splitting of adsorbed SiH3Cl into adsorbed SiH2Cl and one hydrogen adatom on Si-terminated NbSi2(10-12) with silicon predeposited at an areal density of 13.7 atoms/nm², 1.53 nm² cell by rev-vdW-DF2 (remark: this method missed its lab check on clean surfaces' barriers; the layer has a lower arrangement that the search missed; it binds differently on the clean surface) => transition-state destabilization relative to the clean surface, both energies referenced to the gas (positive = less stable) 1.09 eV
the reaction Ir(CH2CHCH2)3* → Ir(CH2CHCH2)2* + CH2CHCH2* on Ir(211) precovered with 7.7 O per nm², 1.82 nm² cell by r²SCAN+rVV10//rev-vdW-DF2 (remark: the same calculation in rev-vdW-DF2 missed its lab check on clean surfaces' barriers; it binds differently on the clean surface) => transition-state destabilization relative to the clean surface, both energies referenced to the gas (positive = less stable) 3.90 eV
the reaction MoCp2Cl2* + O* → Mo(cyclo[CCHCHCHCH])CpCl2* + OH* on Mo(110) precovered with 9.1 O per nm², 1.75 nm² cell by r²SCAN+rVV10//rev-vdW-DF2 (remark: the same calculation in rev-vdW-DF2 missed its lab check on clean surfaces' barriers; the barrier may be far too high, as the path may not begin at the reactant's lowest pose; the clean surface's value is doubtful; the clean surface was searched harder than the layer; it binds differently on the clean surface; the clean surface's cell may differ in width) => transition-state destabilization relative to the clean surface, both energies referenced to the gas (positive = less stable) 2.14 eV
the reaction SiHCl3* → SiHCl2* + Cl* on Si-terminated tetragonal MoSi2(112) precovered with 3.6 (Cp) per nm², 1.65 nm² cell by r²SCAN+rVV10//rev-vdW-DF2 (remark: the same calculation in rev-vdW-DF2 missed its lab check on clean surfaces' barriers; the barrier may be too high, as the path starts above the reactants' lowest state; the layer rearranges into a higher form than its reference, and a lower one may exist; the search may have missed a lower arrangement of the layer; DFT didn't follow the whole path; the clean surface's cell may differ in width) => transition-state destabilization relative to the clean surface, both energies referenced to the gas (positive = less stable) 1.23 eV